Computed values

| compound | space group | case | method | remark | result |
|---|---|---|---|---|---|
| wurtzite indium nitride | #186 | (0001) in-plane biaxial strain of +2.25%, no out-of-plane cell relaxation | SCAN | - | elastic strain energy 13.02 meV per atom; mean in-plane stress (negative in compression) 6.472 GPa |
| rhombohedral Ba3Cr2O8 (barium chromate(V)) | #166 | - | r2SCAN+SOC | doubtful: the cell's symmetry or starting geometry may have kept it from a lower structure | density of states N(E) averaged over approximately EF ± 0.4 eV 0.398 states/eV per atom; maximum local spin moment 0.973 Bohr magnetons |
| tetragonal CdCu2O4 | #88 | +3% biaxial strain parallel to (001) | SCAN0 | - | theoretical energy band gap 2.8 eV |
| trigonal Cu3W2Ti2 | #156 | lattice fixed to that of Ta2Ti2Cu3 | hybrid DFT (HSE06) | - | density of states N(E) averaged over approximately EF ± 0.2 eV 0.723 states/eV per atom |
| 1T-VTe2 | P-3m1 | no spin | DFT (PBEsol) | - | theoretical energy band gap 0.0 eV |
| V2Pt3Zn | P4/mmm | +1.6% biaxial strain in the (110) plane | rMS-RPBEl | - | density of states N(E) averaged over approximately EF ± 0.2 eV 0.561 states/eV per atom |
| monoclinic C13H11Br2N2Sb | #8 | - | DFT (LDA) | - | theoretical energy band gap 2.0 eV |
| cubic GaNb6Ge | #200 | - | hybrid DFT (HSE06) | - | density of states N(E) averaged over approximately EF ± 0.2 eV 0.862 states/eV per atom |
| tetragonal AuAg9 | #83 | - | SevenNet-0 (machine-learned potential) | - | lowest q = 0 optical phonon frequency ν_opt (minus sign if imaginary) 62.47 cm-1 |
| trigonal Ge3Si2C | #156 | +4.5% [11-20]/[0001] shear strain | r2SCAN+rVV10 | - | theoretical energy band gap 0.0 eV |
| Cd3ZnO4 | Cmmm | - | DFT (PBEsol) | - | enthalpy of formation -1.1 eV per atom |
| HfZr2Se3Te2S | Cm | - | DFT (LDA) | - | density of states N(E) averaged over approximately EF ± 0.2 eV 0.163 states/eV per atom |
| tetragonal NiRu2Ti | #123 | lattice fixed to that of WRu2Ni | WC | - | magnetic moment 0.0 μB/atom |
| triclinic C7H6FN3O4S2 | #1 | +1.2% biaxial strain parallel to (001) | rVV10 | - | elastic strain energy 0.073 meV per atom; mean in-plane stress (negative in compression) 0.265 GPa |
| Mg3HfTi2Pt6 | Cmmm | - | MACE-MPA-0 (machine-learned potential) | doubtful: it relaxed to a cell whose proportions differ from the given one's by over 8% | enthalpy of formation -0.9 eV per atom |
| tetragonal CuNpAsO | #129 | - | DFT (LDA) | - | density of states N(E) averaged over approximately EF ± 0.2 eV 1.448 states/eV per atom; spin polarisation of the electronic states near the Fermi level 94.46 %; maximum local spin moment 3.211 Bohr magnetons |
| trigonal TlSrO6Br | #149 | - | hybrid DFT (HSE06) | doubtful: two programs disagree under PBEsol | theoretical minimum direct band gap 2.678 eV |
| rhombohedral Zr2Hf2C3O | #166 | pressurized to 15 GPa | DFT (PBEsol) | - | density of states N(E) averaged over approximately EF ± 0.2 eV 0.281 states/eV per atom; Hill-averaged shear modulus GH 187.0 GPa; Hill Young's modulus EH 462.9 GPa; elastic modulus C11 546.0 GPa; elastic modulus C12 154.6 GPa; elastic modulus C13 192.1 GPa |
| tetragonal NiAg2Sr2O2Se2 | #139 | - | MACE-MPA-0 (machine-learned potential) | - | bulk elastic modulus 42 GPa |
| rhombohedral InAuSTe | #160 | - | PET-OMat-S (machine-learned potential) | - | bulk elastic modulus 46 GPa |
| triclinic CuSe2Br6 | #2 | pressurized to 1 GPa | r2SCAN+D3(BJ) | - | cell volume per atom 28 Å³/atom |
| trigonal WMo2Si3C6 | #156 | - | DFT (r2SCAN) | - | reflectance at 589 nm 47.73 %; refractive index at a wavelength of 589 nm 3.250; k (589 nm) 2.610; refractive index at a wavelength of 193 nm 2.329; k (193 nm) 1.685 |
| L12 SnNi3 | #221 | -2.4% uniaxial strain parallel to [001] | DFT (r2SCAN) | doubtful: the average over energy may be far from the value at the Fermi level itself, and can even change the other way | density of states N(E) averaged over approximately EF ± 0.2 eV 0.646 states/eV per atom |
| monoclinic C6Br4O6Ru2 | #12 | +2.4% [100]/[010] shear strain | PET-OMat-S+D3(BJ) (machine-learned potential) | - | elastic strain energy 0.126 meV per atom; shearing stress 0.090 GPa |
| cubic AlSc3O | #221 | - | DFT (LDA) | - | enthalpy of formation -1.7 eV per atom |
| rhombohedral SrSnO3 (strontium stannate) | #148 | - | PET-MAD-S 1.6 (machine-learned potential) | - | Hill-averaged shear modulus GH 52.09 GPa; Hill Young's modulus EH 137.0 GPa; elastic modulus C11 220.9 GPa; elastic modulus C12 116.5 GPa; elastic modulus C13 71.25 GPa; elastic modulus C33 173.9 GPa |
| TiNbPd8 | P4/m | at 2 GPa | DFT (PBEsol) | - | cell volume per atom 15 Å³/atom |
| Au2MgSiSeTe3 | P1 | - | PET-MAD-S 1.6 (machine-learned potential) | - | lowest q = 0 optical phonon frequency ν_opt (minus sign if imaginary) 28.99 cm-1 |
| trigonal Sn3Hf2S6Se4 | #156 | - | DFT (LDA) | - | theoretical minimum direct band gap 1.138 eV |
| monoclinic SbAlI6 | #12 | - | vdW-DF-C09 | - | theoretical energy band gap 1.6 eV |
| Sc6TeSe | Amm2 | - | hybrid DFT (HSE06) | - | density of states N(E) averaged over approximately EF ± 0.2 eV 0.775 states/eV per atom |
| Sc4RhAu2Ga | R-3m | - | hybrid DFT (HSE06) | - | elastic modulus C33 196.9 GPa; elastic modulus C44 38.88 GPa; ν (Hill average) 0.333; speed of sound (longitudinal, polycrystalline) 4.492 km/s; aggregate shear-wave velocity VS 2.248 km/s; Debye temperature from elastic wave velocities 282.9 K |